With HISS, we obtain for O-deficient site (V_O) with 2 F added, close to the a-HfO2/a-InGa3Zn2O8 interface (a-HfO2 side of interface 1, d = 1.0 Å) (remark: one site in one model; shallow levels aren't counted) a stable charge state q at E_F = E_V (amorphous InGa3Zn2O8) of 2 e and a stable charge state at the CBM of amorphous InGa3Zn2O8 of 0.00 e.

With r2SCAN meta-GGA, we obtain for O-deficient site (V_O) with 2 H added, close to the a-Al2O3/a-InGa3Zn2O8 interface (a-InGa3Zn2O8 side of interface 1, d = 0.3 Å) (remark: one site in one model; shallow levels aren't counted; the passivant doesn't stay bonded at the defect; a nearby site is lower; a lower state of another sort isn't counted; includes a wider rearrangement of the stack; its depth differs with its charge) a stable charge state q at E_F = E_V (amorphous InGa3Zn2O8) of 4 e and a stable charge state at the CBM of amorphous InGa3Zn2O8 of 2 e.